A surface Ru atom (bonded to 9 Ru, and to F of the adsorbate; level with the adsorbate-free surface's top heavy atom) beside intact adsorbed SiMe3F on adsorbate-free Ru (0001) facet (coverage 0.99 per nm²) was studied in PBEsol ΔSCF on r²SCAN+rVV10 geometries (remark: its lab check passed, but had no case like this; at best metastable, as a reacted form is lower), where its core-level Ru 3d5/2 binding energy (from the Fermi level, calibrated to one measured line) equals 279.76 eV and its core-level Ru 3d5/2 binding-energy shift (relative to the substrate's own line) equals -0.23 eV.